DFT results

Crystal, Space group, System, Theory, Remark, Result
CuAuSn, I4/mmm, -, RPBE, not checked against measurements, "product ρλ of resistivity and mean free path (constant mean free path, along a) 9.89 ×10⁻¹⁶ Ω m²; product ρλ of resistivity and mean free path (constant mean free path, along c) 14.2 ×10⁻¹⁶ Ω m²; product ρλ of resistivity and mean free path (constant mean free path, averaged over directions) 11.0 ×10⁻¹⁶ Ω m²"
SiC, F-43m, "intrinsic stacking fault on (111), under 3% tensile strain along the plane's normal, counting the work against that constant stress", LDA on r2SCAN geometries, -, step in an electron's potential energy across the fault (going towards the cation face) 0.180 eV